Computed values

With DD-r2SCAN, we obtain for a B dopant on a Si site in α-quartz SiO2 (spin magnetic moments of 2 and 1 μB in charge states +1 and 0, respectively, metastable in charge state +1) (remark: the same atoms are lower as another defect; the carrier changes its orbital on the way; from an extrapolated curve; such barriers missed their lab check, and real ones can be far lower) a ΔE_b for hole capture, q = 0 (classical, from potential energy curves along the configuration coordinate) of 0.00 eV. Calculations on the reaction O-[C3H9Si]* + Hf(NMe2)4 → O-Hf(NMe2)3* + [C3H9Si]NMe2 (Hf(NMe2)4 = tetrakis(dimethylamido)hafnium) at a full inhibitor layer of (dimethylamino)trimethylsilane (bound by SiMe3(NMe2) + H* → SiC3H9* + C2H7N; 3.4 per nm²) on amorphous InGaZnO4 surface with an OH density of 6.9 nm⁻² (10 Pa gas pressure, 1.16 nm² cell) with transition-state theory on optB88-vdW//r2SCAN+rVV10 (remark: not checked against measurements; from a constrained structure, not a true saddle; one patch of a glass that a learned potential made; the slab has a lower form; with estimated vibrations) yield a log k (base 10, k in s⁻¹) for the surface reaction from the adsorbed state at 250 °C of -16.7.